First-principles data

When tetrakis(dimethylamido)hafnium adsorbed on a full inhibitor layer of 1,2,4-triazole (bound by triazole + OH* → C2H2N3* + H2O; 3.4 per nm²) on a-SiO2 (4.1 OH/nm²) (1.45 nm² cell, gas at 10 Pa) is calculated with transition-state theory on ωB97M-V//r²SCAN+rVV10 (remark: not checked against measurements; one patch of a glass that a learned potential made; the slab has a lower form; with estimated vibrations), the log10 of the equilibrium fractional coverage by the intact molecule, ignoring reactions (250 °C) is -6.9.